{"compound": "LaAlSn", "space_group": "I41md", "method": "r²SCAN", "nearest neighbours (Al–Sn) [Å]": 2.61, "nearest neighbours (La–Al) [Å]": 3.46}
{"compound": "Mg5Hf3", "space_group": "P4/mmm", "method": "r²SCAN", "states at the Fermi level per eV per atom of its element (Hf 5d)": 0.94}